When Ti2Sn in No. 194 is calculated with r²SCAN+D3(BJ), the density of states within about 0.2 eV of the Fermi level is 0.452 states/eV per atom.
We ran PBEsol+D3(BJ) on AgAlSiSe4 in No. 82 (uniaxial strain ∥ [001]: +1%) and found that its computed band gap is 1.68 eV.
When La2YO3 in No. 164 is calculated with GAM, the lowest optical phonon at the zone centre (negative if imaginary) is 93.52 cm⁻¹.
We ran PET-OMat-S (machine-learned potential) on Mg2Rh2P in P4/mbm and found that its formation energy is -0.59 eV per atom.
We ran PET-OMAD-S (machine-learned potential) on InGa3N3As in No. 156 and found that its bulk modulus is 118 GPa.
When In8P3As4Sb in Pm is calculated with DFT (PBEsol), the elastic Debye temperature is 244.5 K.
We ran DFT-LDA on PtPd3Ge2Si2 in No. 38 (with the lattice vectors of PtNi3Ge2Si2) and found that its density of states within about 0.2 eV of the Fermi level is 0.197 states/eV per atom.
When Pd3SeS5 in No. 156 is calculated with rVV10, the computed band gap is 0.00 eV.
When LaZrBiO6 in No. 149 is calculated with HSE06 hybrid DFT, the computed smallest direct gap is 3.761 eV.
When Ca3MgO in No. 221 is calculated with AM05, the volume is 24.0 Å³ per atom.
When delafossite AgAlO2 in R-3m (+0.75% biaxial strain in the (10-10) plane) is calculated with PET-MAD-S 1.6 (machine-learned potential), the energy relative to the unstrained cell is 1.584 meV/atom and the mean in-plane stress, positive in tension is 2.986 GPa.
We ran DFT (PBEsol) on MgZrRuAu in No. 99 and found that its formation energy is -0.46 eV per atom.
When BaBi2Te4 in No. 166 is calculated with r²SCAN+rVV10, the computed smallest direct gap is 0.784 eV.
We ran r2SCAN meta-GGA on LaPd2Al3 in No. 191 and found that its density of states within about 0.2 eV of the Fermi level is 0.430 states/eV per atom, its Drude plasma energy (mean over directions) is 5.533 eV, its Drude plasma energy (in the basal plane) is 5.737 eV, its Drude plasma energy (along c) is 5.100 eV, its resistivity times mean free path, ρλ (mean over directions) is 12.00 10⁻¹⁶ Ω m² and its resistivity times mean free path, ρλ (in the basal plane) is 10.75 10⁻¹⁶ Ω m².
When Ba2IrNiO6 in No. 225 is calculated with SevenNet-0 (machine-learned potential), the volume is 13.7 Å³ per atom.
We ran DFT-LDA on In5PAs4 in I-4m2 and found that its bulk modulus is 61 GPa.